DFT results

tetragonal Ge3Si [#115], -3% biaxial strain in the (100) plane, other dimensions held by rVV10 => E(ε) − E(0) 23.45 meV per atom, half-trace of the in-plane stress tensor (compression negative) -5.733 GPa